Calculated properties

When CoSi [P21/c] is calculated with r2SCAN meta-GGA, the volume per atom is 11 Å^3/atom.
We ran r2SCAN+rVV10 on KP3I4 [P-1] and found that its density is 3.78 g/cm^3, its E_compound − E_competing phases is 40 meV atom⁻¹ and its energy of cohesion is 2.59 eV atom⁻¹.